First-principles data

Formula, Space group, System, Method, Remark, Specific surface energy [J m-2], measured
AuPdSn2 (10-10) surface, "P-3m1, #164", film thickness 14.6 Å, GGA-PBE, -, 0.7, -
BiMn (11-20) surface, "P63/mmc, #194", film thickness 4.1 Å, DFT-LDA, -, 0.8, -
B2NP (11-20) surface, "R3m, #160", film thickness 7.2 Å, GGA-PBEsol, -, 0.7, -
MgO (110) surface, -, film thickness 10.4 Å, SevenNet-0 (machine-learned potential), -, 2.2, "MgO (Fm-3m): mean surface energy 1.15 J/m² (surface enthalpy, heat of solution)"
Mg3O4Zn (110) surface, "P4/mmm, #123", film thickness 10.7 Å, MACE-MPA-0 (machine-learned potential), -, 0.7, -
As3Cs6In (010) surface, "P21/m, #11", film thickness 12.9 Å, r²SCAN, -, 0.2, -
tetragonal InTe (101) surface, "I4/mcm, #140", film thickness 5.5 Å, DFT-LDA, doubtful: it includes the strain energy of another functional's geometry, 0.2, -
Al4F3N3 (100) surface, "C2, #5", film thickness 16.4 Å, r²SCAN, doubtful: it includes the strain energy of another functional's geometry, 2.0, -
epsilon-FeSi-type NiSi (110) surface, -, film thickness 9.5 Å, GGA-PBE, doubtful: it includes the strain energy of another functional's geometry, 0.9, -
zinc-blende GaAs, F-43m, "(110) surface, 8.0 Å film", LAK, doubtful: it includes the strain energy of another functional's geometry, 0.7, "surface energy 0.86 J/m² (zinc-blende, (110) face)"
Hf3Sb (0001) surface, "P63/mmc, #194", film thickness 7.7 Å, GGA-PBEsol, doubtful: it includes the strain energy of another functional's geometry, 1.4, -
α-MoSi2 (001) surface, -, film thickness 15.7 Å, r²SCAN, doubtful: it includes the strain energy of another functional's geometry, 2.4, -
argutite (GeO2), -, "(001) face, film thickness 11.6 Å", PET-OMAD-S (machine-learned potential), -, 2.1, -
ScIn2N3, Cmc21, "(100) surface, 16.0 Å film", GGA-PBE, -, 1.3, -
Cd2Hg2ZnTe5, R3m, "(11-20) surface, 9.3 Å film", Stillinger-Weber (force field), -, 0.5, -
Ce2GeSi (100) surface, "Pmn21, #31", film thickness 3.9 Å, MACE-MPA-0 (machine-learned potential), -, 1.0, -
Al5As3P2 (11-20) surface, "R3m, #160", film thickness 8.0 Å, RPBE, doubtful: it includes the strain energy of another functional's geometry, 0.6, -
AsGa4P2Sb (11-20) surface, "R3m, #160", film thickness 6.1 Å, GGA-PBE, -, 0.6, -
fluorite-type CoSi2 (111) surface, -, film thickness 9.2 Å, GGA-PBE, doubtful: it includes the strain energy of another functional's geometry, 1.5, -
RhPd2, P-3m1, "(0001) surface, 20.2 Å film", MACE-MPA-0 (machine-learned potential), -, 1.3, -
NiAs-type BiPt (11-20) surface, "P63/mmc, #194", film thickness 4.4 Å, PET-OMat-S (machine-learned potential), -, 0.4, -
HfSn, P213, "(001) surface, 8.4 Å film", GGA-PBE, doubtful: it includes the strain energy of another functional's geometry, 1.2, -
NbO4V (100) surface, "P-421m, #113", film thickness 4.7 Å, DFT-LDA, doubtful: it includes the strain energy of another functional's geometry, 1.5, -
Mg2O4Si (010) surface, "Pbam, #55", film thickness 8.8 Å, rigid-ion Morse (force field), -, 1.7, -